Mg2HfZrRh4 [P4/mmm], Ta_Hf, substitution level 1/4 | HISS | DOS near EF (about ±0.4 eV) 0.209 states/eV per atom
(110) Sc5SiS4 surface [I4/m], 11.6 Å thick film | DFT (LDA) (remark: doubtful: it includes the strain energy of another functional's geometry) | surface formation energy 1.13 J/m2
SrCaGa4 [F-43m], neutral Sr-on-Ca antisite, 48-atom cell, from the pure elements | mBEEF (remark: doubtful: it includes the strain energy of another functional's geometry) | formation energy 0.01 eV
Ba2CuZn [P63/mmc] | SevenNet-l3i5 (machine-learned potential) | V/N 39.4 Å^3/atom
NbWO4 [I41md], V_W^{0}, pure-element reservoirs, 36-atom supercell | r2SCAN+SOC (remark: doubtful: it includes the strain energy of another functional's geometry) | formation energy 0.94 eV
(001) Co2Ni3Al2 surface [C2/m], 11.2 Å thick film | DFT-PBEsol | surface formation energy 3.08 J/m2
SrInBi2 [P4/mmm], V_Bi^{0}, supercell size: 32 atoms | WC | DOS near EF (about ±0.4 eV) 0.475 states/eV per atom
Ca3Au9Sn2 [C2/m], He_i^{0}, pure-element reservoirs, 28-atom supercell | SG4 (remark: doubtful: it includes the strain energy of another functional's geometry) | formation energy 1.21 eV